Calculated properties

| Crystal | Symmetry | System | Functional | Remark | Result | measured |
|---|---|---|---|---|---|---|
| Pb₂SeTe | P4̄m2, no. 115 | - | GGA-PBE | - | lowest optical phonon at the zone centre (negative if imaginary) 14.84 cm⁻¹ | - |
| MoWTe₄ | P6̄m2, no. 187 | - | rVV10 | - | lowest optical phonon at the zone centre (negative if imaginary) 22.00 cm⁻¹ | - |
| cubic plumbous fluoride | - | under 2.5 GPa pressure | PBE+D3(BJ) | doubtful | hole mass (harmonic mean over directions) 4.828 m_e | - |
| PtTe2 | P-3m1 | +3% uniaxial strain along [0001] | r2SCAN+D3(BJ) | - | density of states within about 0.2 eV of the Fermi level 0.387 states/eV per atom; mean Fermi velocity 5.375 10⁵ m/s; energy relative to the unstrained cell 1.940 meV/atom; uniaxial stress, positive in tension 0.854 GPa | - |
| TaSiC2 | P3m1 | - | SevenNet-0 (machine-learned potential) | without LO-TO splitting | highest zone-center phonon frequency 783 cm⁻¹ | - |
| aluminium nitride | Fm3̄m, no. 225 | strained +1.2% in shear between [001] and [110] | GGA-PBEsol | - | mean electronic relative permittivity 5.155 | unstrained AlN (P63mc): electronic permittivity 4.6 |
| ZrTiN₂ | P6̄m2, no. 187 | +1.5% equibiaxial strain in (0001) | PET-MAD-S 1.6 (machine-learned potential) | - | energy relative to the unstrained cell 8.582 meV/atom; mean in-plane stress, positive in tension 8.175 GPa | - |
| NiAs-type SnCu | - | -3% strain applied along the [0001] axis | DFT-LDA | without LO-TO splitting | highest zone-center phonon frequency 304 cm⁻¹ | - |